## SrAg2GeSe2S2 (space group C2)
DFT (r2SCAN) results
cv at 298 K: 0.315 J/(g K)

## MgAl2TeO6 (space group C2/c)
DFT (r2SCAN) results
cv at 298 K: 0.581 J/(g K)

## monoclinic Eu3(BO3)2 (space group #15)
DFT (r2SCAN) results
cv at 298 K: 0.338 J/(g K)

## triclinic BaCa2Si3O9 (space group #2)
DFT (r2SCAN) results
cv at 298 K: 0.578 J/(g K)

## LaAgMo2O8 (space group I-4)
DFT (r2SCAN) results
cv at 298 K: 0.407 J/(g K)

## BaAu2SiS4 (space group I222)
r²SCAN+rVV10 results
cv at 298 K: 0.259 J/(g K)

## trigonal CaNi2F6 (space group #162)
r²SCAN+U results
cv at 298 K: 0.702 J/(g K)

## triclinic BaBiO(AsO4) (space group #2)
DFT (r2SCAN) results
cv at 298 K: 0.314 J/(g K)

## tetragonal LaYZn2As2O2 (space group #99)
DFT (r2SCAN) results
cv at 298 K: 0.333 J/(g K)

## buetschliite (K2Ca(CO3)2)
DFT (r2SCAN) results
cv at 298 K: 0.781 J/(g K)

## δ-yttrium disilicate (space group #62)
DFT (r2SCAN) results
cv at 298 K: 0.542 J/(g K)

## Zn4TeSe2S (space group I-42m)
DFT (r2SCAN) results
cv at 298 K: 0.325 J/(g K)

## orthorhombic LaMnN2 (space group #59)
DFT (r2SCAN) results
cv at 298 K: 0.371 J/(g K)

## β-lithium iodate
DFT (r2SCAN) results
cv at 298 K: 0.515 J/(g K)

## hexagonal ordered W0.75Mo0.25Te0.5Se1.5 (space group #187)
r²SCAN+rVV10 results
cv at 298 K: 0.203 J/(g K)

## tetragonal CuHg2AlS4 (space group #82)
DFT (r2SCAN) results
cv at 298 K: 0.291 J/(g K)